Computed values

When Rb₂CaCl₂Br₂ (I4/mmm, No. 139) is calculated with LDA+U (remark: doubtful), the hole effective mass (harmonic mean over directions) is 2.098 mₑ.

We ran PBEsol on MgCaGe₂P₄ (I4̄, No. 82) and found that its hole effective mass (harmonic mean over directions) is 0.319 mₑ.

We ran r2SCAN on Rb₄HIBr₂ (P2/m, No. 10) (remark: doubtful) and found that its hole effective mass (harmonic mean over directions) is 6.712 mₑ.

When Pb₇Se₄Te₃ (R3m, No. 160) is calculated with r2SCAN (remark: doubtful), the hole effective mass (harmonic mean over directions) is 0.151 mₑ.

We ran optB88-vdW on MgCdZnS₃ (R3m, No. 160) and found that its hole effective mass (harmonic mean over directions) is 0.485 mₑ.

We ran r²SCAN+D3(BJ)-ATM on KAg₃TiSe₄ (P4̄3m, No. 215) and found that its hole effective mass (harmonic mean over directions) is 0.644 mₑ.

We ran r2SCAN on CsCu₃SSe (P3m1, No. 156) and found that its hole effective mass (harmonic mean over directions) is 0.649 mₑ.

We ran PBEsol on KGeO₆I (P312, No. 149) (remark: doubtful) and found that its hole effective mass (harmonic mean over directions) is 5.156 mₑ.

When Ge6SSeTe4 (P3m1) is calculated with LDA, the hole effective mass (harmonic mean over directions) is 0.324 mₑ.

When FeRu₃Ga₁₂ (Amm2, No. 38) is calculated with PBEsol (remark: doubtful: the gap is so narrow that the bands may be inverted), the hole effective mass (harmonic mean over directions) is 0.375 mₑ.

When SnGe2SiSe8 (P-4) is calculated with TASK, the hole effective mass (harmonic mean over directions) is 0.586 mₑ.

When LiCo2GaO4 (I-42m) is calculated with r2SCAN (remark: not the ground state), the hole effective mass (harmonic mean over directions) is 2.157 mₑ and the highest spin moment of any atom is 2.516 μB.

We ran r²SCAN+D3(BJ)-ATM on Ba₂O₂Te (C2/m, No. 12) and found that its hole effective mass (harmonic mean over directions) is 0.652 mₑ.

We ran r2SCAN on Cd₂Zn₄S₅Se (R3m, No. 160) and found that its hole effective mass (harmonic mean over directions) is 0.443 mₑ.

We ran PBEsol on YAgSe₂ (P4̄2₁m, No. 113) and found that its hole effective mass (harmonic mean over directions) is 0.495 mₑ, its isotropic shear modulus μ (Hill approximation) is 28.51 GPa, its Hill-averaged Young's modulus is 73.47 GPa, its single-crystal elastic constant C11 is 92.41 GPa, its single-crystal elastic constant C12 is 43.04 GPa and its single-crystal elastic constant C13 is 43.91 GPa.

When Ba₇SrSi₁₆ (Pm, No. 6) is calculated with r2SCAN, the hole effective mass (harmonic mean over directions) is 0.478 mₑ, the highest zone-center phonon frequency of the computed cell is 507.7 cm^-1 and the mixing energy relative to BaSi₂ and SrSi₂ in the Pnma structure is -1.293 meV atom⁻¹.

We ran r2SCAN on Sn2Pb3GeTe6 (P1) (remark: doubtful) and found that its hole effective mass (harmonic mean over directions) is 0.209 mₑ.

We ran PBEsol on barium metaniobate (C2/m, No. 12) (remark: doubtful) and found that its hole effective mass (harmonic mean over directions) is 1.331 mₑ.

When Ca2BiSbO6 (R-3) is calculated with r²SCAN+D3(BJ)-ATM (remark: doubtful), the hole effective mass (harmonic mean over directions) is 1.725 mₑ.

When AlGaSe₃ (Cc, No. 9) is calculated with r2SCAN, the hole effective mass (harmonic mean over directions) is 0.551 mₑ, the highest zone-center phonon frequency of the computed cell is 424.7 cm^-1 and the mixing energy relative to Ga₂Se₃ and Al₂Se₃ in the I41md structure is 2.475 meV atom⁻¹.

We ran r²SCAN+D4 on Cs₄SeS₅ (Cm, No. 8) and found that its hole effective mass (harmonic mean over directions) is 3.479 mₑ.

When RbKNaTiOF₅ (Imm2, No. 44) is calculated with WC, the hole effective mass (harmonic mean over directions) is 3.910 mₑ.

We ran mBJ on ScInAl₂N₄ (P2/m, No. 10) (remark: doubtful) and found that its hole effective mass (harmonic mean over directions) is 0.643 mₑ.

When YAlCO (R3̄m, No. 166) is calculated with SOGGA11, the hole effective mass (harmonic mean over directions) is 0.436 mₑ.

When SrB₂SiO₆ (R3̄, No. 148) is calculated with TASK (remark: doubtful), the hole effective mass (harmonic mean over directions) is 2.291 mₑ.

We ran PBEsol on Cd₂In₃GaO₈ (R3̄m, No. 166) (remark: doubtful) and found that its hole effective mass (harmonic mean over directions) is 1.500 mₑ.

We ran r²SCAN+SOC on AuInSTe (Cc, No. 9) and found that its hole effective mass (harmonic mean over directions) is 0.915 mₑ.

When Ga₄AlAs₂Sb₃ (Cm, No. 8) is calculated with LDA, the hole effective mass (harmonic mean over directions) is 0.067 mₑ.

We ran optPBE-vdW on Cs₃RbS₂ (P4̄m2, No. 115) and found that its hole effective mass (harmonic mean over directions) is 2.221 mₑ, its isotropic shear modulus μ (Hill approximation) is 5.73 GPa, its Hill-averaged Young's modulus is 15.30 GPa, its single-crystal elastic constant C11 is 22.70 GPa and its single-crystal elastic constant C12 is 13.85 GPa.

When BaHSI (P6₃mc, No. 186) is calculated with r²SCAN+D3(BJ)-ATM (remark: doubtful), the hole effective mass (harmonic mean over directions) is 2.680 mₑ.

We ran WC on Al2CTe (I-42d) and found that its hole effective mass (harmonic mean over directions) is 0.407 mₑ.

When Ag₂PbSnCl₆ (R3, No. 146) is calculated with HSE06, the hole effective mass (harmonic mean over directions) is 2.022 mₑ.